BiInTe3 (No. 11), hydrogen at an interstitial site
functional: r2SCAN+rVV10, against HSE06's band edges
deepest defect level measured from the nearest band edge: 0.30 eV
position of the defect's donor level below E_CBM: 0.30 eV
acceptor ionization energy: 0.40 eV
formation energy of H_i⁺ at the VBM: 0.80 eV

Hf9Re4O3 (No. 194)
functional: r2SCAN+rVV10
ΔHf: -1.31 eV/atom

BaZr5O11 (No. 14), (100) surface
functional: r²SCAN
surface energy γ: 1.11 J m-2

Ba3CuGa2 (No. 15), (010) surface
functional: r²SCAN
E_vac − EF: 1.88 eV

BaRuP (No. 129)
functional: r²SCAN
net spin moment: 0.00 μB per atom

V5SiC2 (No. 71)
functional: r²SCAN
ΔHf: -0.53 eV/atom

hcp Hf, (10-10) surface
functional: r²SCAN
surface energy γ: 2.09 J m-2

NbTe3 (No. 11), (10-2) surface
functional: r2SCAN+rVV10
surface energy γ: 0.21 J m-2

AgPbBiTe3 (No. 156)
functional: r2SCAN+rVV10
ΔHf: -0.27 eV/atom

Cr5SiB2 (No. 140)
functional: r²SCAN
modulus of rigidity: 160 GPa
Young's modulus of elasticity: 363 GPa

LiErO2 (P21/c), (011) surface
functional: r²SCAN
surface energy γ: 0.98 J m-2

Mg2Zn3SeS4 (Imm2)
functional: r²SCAN
mean atomic volume: 21.4 Å3/atom

Sr16Co7InNb8O48 (Fm-3m)
functional: r2SCAN+U
modulus of rigidity: 112 GPa
Young's modulus of elasticity: 278 GPa

Mg4Mn5Te3O18 (No. 2), (101) surface
functional: r²SCAN
surface energy γ: 0.85 J m-2

Ba3PdAs2 (Pnma)
functional: r2SCAN+rVV10
ΔHf: -1.19 eV/atom

Sc2Ge2O7 (No. 227), hydrogen at an interstitial site
functional: derived from the study of a defect (r2SCAN, against HSE06's band edges), and from the study of self-trapping (r2SCAN, with the carrier's self-interaction removed)
energy cost of replacing a hole with a proton: -0.85 eV